Simulation summary

| Formula | Symmetry | System | Method | c-axis resistivity scaling figure of merit (ρ0λ) [10⁻¹⁶ Ω m²] |
|---|---|---|---|---|
| RhPd2In3 | P4/mmm | - | DFT (r2SCAN) | 12.48 |
| tetragonal IrMo2Si3 | P4/mmm | - | DFT (r2SCAN) | 9.780 |
| TaCu2Zn3 | P4/mmm | - | DFT (r2SCAN) | 14.21 |
| tetragonal CuMo4 | I4/m | fixed Mo4Ag cell | DFT (r2SCAN) | 7.581 |